HfTi3VN5 in Cm, No. 8, neutral antisite vanadium on the Ti sublattice (site 3 of 3), 30-atom cell by DFT (PBEsol) -> electronic DOS in a window of about ±0.4 eV centered on the Fermi energy 0.433 states/eV per atom
MoRh6Ga in P4/mmm, No. 123 by DFT (r2SCAN) -> cell length a 5.404 Å, c 3.805 Å, D_calc 11.71 g/cm³, mean NN distance 2.682 Å, Rh–neighbour distance averaged over the 12 closest atoms 2.698 Å
Ti2Sn in P63/mmc, No. 194 by DFT (r2SCAN) (remark: doubtful) -> electronic DOS in a window of about ±0.2 eV centered on the Fermi energy 0.438 states/eV per atom
BaAg2GeS4 in I222, (010) surface, 10.3 Å film by mTASK -> E_vac − E_CBM 2.70 eV
Hf3Ti4C2N5 in R3m by r2SCAN+SOC -> electronic DOS in a window of about ±0.4 eV centered on the Fermi energy 0.327 states/eV per atom
(101)-oriented CoGe2 surface in I4/mcm, No. 140, 5.6 Å film by HSEsol -> theoretical band gap 0.00 eV [lab value: bulk CoGe2 (phase not stated): band gap 0 eV (metallic, no gap)]
Hf3TiSSe7 in P3m1, No. 156, neutral V_Se (site 2 of 7), 36-atom cell, from the pure elements by PET-OMAD-S+D3(BJ) (machine-learned potential) -> formation energy 3.44 eV
Nb2Pt3 in Immm, No. 71 by PET-MAD-S 1.6 (machine-learned potential) (remark: without LO-TO splitting) -> maximum zone-center phonon frequency (no LO-TO splitting) 207 1/cm